We ran DFT (r2SCAN) on AlIn7P8 (F-43m, no. 216) (fixed In7AlAs8 cell) and found that its calculated band-gap energy is 0.70 eV. We ran DFT (PBEsol) on RuPt2Zn (P4/mmm) and found that its bulk modulus K is 252 GPa. We ran HISS on CrNb3C4 (Pm-3m, no. 221) and found that its net spin moment is 0.30 Bohr magnetons per atom. When Ca2ZnRu2 (C2/m) is calculated with DFT (LDA), the density of electronic states g(E) within roughly 0.4 eV on either side of the Fermi level is 0.522 states/eV per atom. Experiment gives unstrained HfS3 (P21/m) a highest zone-centre phonon of 524 cm⁻¹ (298 K, Ag mode, Raman). We ran DFT (LDA) on hafnium trisulfide (P21/m, no. 11) (shear strain of +5.4% between the [100] and [010] directions) (remark: without LO-TO splitting) and found that its highest-frequency Γ mode without LO–TO splitting is 489 cm^-1. We ran LAK on InAgZr2 (Pmmm, no. 47) and found that its volume per atom is 22.3 Å3/atom. We ran r²SCAN+rVV10 on silver tungsten sulfide (I-42m, no. 121) (remark: without LO-TO splitting) and found that its highest-frequency Γ mode without LO–TO splitting is 452 cm^-1. We ran r²SCAN+rVV10 on AuFrS (Cmcm, no. 63) and found that its electron effective mass is 0.29 m_0. When ScFrSe2 (R-3m, no. 166) is calculated with PET-MAD-S 1.6+D3(BJ) (machine-learned potential) (remark: without LO-TO splitting), the highest-frequency Γ mode without LO–TO splitting is 269 cm^-1. We ran PBEsol+DMFT on GaAlFe6Ge4 (Immm, no. 71) and found that its calculated band-gap energy is 0.00 eV. When unstrained Cu2ZnSiS4 (α, orthorhombic) is measured, the band gap is 3.25 eV. When copper zinc silicon sulfide (Pc, no. 7) (biaxially strained by +2.4% in the (100) plane, cell otherwise fixed) is calculated with DD-r²SCANH, the calculated band-gap energy is 3.04 eV. We ran DFT (LDA) on CrB-type YGe (-1.6% isotropic strain within the (001) plane) and found that its density of electronic states g(E) within roughly 0.2 eV on either side of the Fermi level is 0.515 states/eV per atom, its mean carrier speed at the Fermi energy is 4.440 10⁵ m/s, its strain-induced change in total energy is 7.447 meV/atom and its average in-plane stress (σ_xx + σ_yy)/2 (tensile > 0) is -3.341 GPa. We ran SCAN on TiAu (P4/mmm) (remark: doubtful: it relaxed to a cell whose proportions differ from the given one's by over 8%) and found that its ρ_0λ within the basal plane is 5.109 10⁻¹⁶ Ω m² and its ρλ along the c-axis is 7.193 10⁻¹⁶ Ω m². When MgCu2SiSe4 (Pmn21) (+6.75% shear strain between [010] and [100]) is calculated with DFT (PBEsol) (remark: doubtful), the ε_s is 10.6. When W3Co (Pm-3n) is calculated with hybrid DFT (HSE06), the density of electronic states g(E) within roughly 0.4 eV on either side of the Fermi level is 0.487 states/eV per atom, the spin polarization P close to the Fermi level is -7.68 %, the ω_max(Γ) of the simulation cell is 255.8 cm^-1 and the max. atomic spin moment m_s is 2.170 μB. We ran DFT (PBEsol) on Zn7S5Te2 (R3m, no. 160) and found that its elastic constant C33 is 127.0 GPa, its elastic constant C44 is 25.34 GPa, its Poisson's ratio from the Hill-averaged bulk and shear moduli is 0.303, its polycrystalline longitudinal sound velocity is 4.725 km/s, its isotropic aggregate V_S is 2.514 km/s and its θ_D from the mean sound velocity is 300.5 K.